First-principles data

## C4H8N10O6 (P21/c)
r2SCAN+rVV10 results
electrons per atom (filled shells, C 2p): 1.9
band centre from the valence band top (filled shells, C 2p): -6.14 eV
electrons per atom (filled shells, H 1s): 0.4
band centre from the valence band top (filled shells, H 1s): -8.08 eV
electrons per atom (filled shells, O 2p): 4.6
band centre from the valence band top (filled shells, O 2p): -3.58 eV

## La2SeF4 (P42/mnm)
r²SCAN results
nearest neighbours (La–F): 2.50 Å
nearest neighbours (La–Se): 3.01 Å

## PdAg6Au5 (C2/m)
r²SCAN results
nearest neighbours (Ag–Ag): 2.86 Å
nearest neighbours (Ag–Au): 2.87 Å
nearest neighbours (Au–Au): 2.87 Å
nearest neighbours (Pd–Au): 2.87 Å

## ordered Ba1.5Sr0.5CaMoO6 (P-4m2)
r²SCAN results
formation energy: -2.93 eV per atom

## MnFe3(PO4)4 (Pmn21)
r2SCAN+U results
mean Bader basin volume (Mn): 8.4 Å³
mean Bader basin volume (Fe): 7.9 Å³
mean Bader basin volume (P): 2.7 Å³
mean Bader basin volume (O): 14.5 Å³

## Zn2Cr2O7 (Cm)
r2SCAN+U results
field gradient Vzz (Zn): -3.58 ×10²¹ V/m²
field gradient's asymmetry (Zn): 0.64
quadrupole coupling size (Zn): 10.6 MHz
highest NQR line (Zn): 2.97 MHz

## Zr2TaTe6 (C2/m)
r2SCAN+rVV10 results
bulk modulus: 30 GPa

## RhGe2Te2Se2 (C2/m)
r2SCAN+rVV10 results
remark: metallic, and in good metals electrons carry most of the heat
bulk over shear modulus: 1.90
longitudinal sound speed: 3.47 km/s
transverse sound speed: 1.93 km/s
mean sound speed: 2.15 km/s
Debye temperature: 221 K
minimum lattice thermal conductivity: 0.49 W/(m K)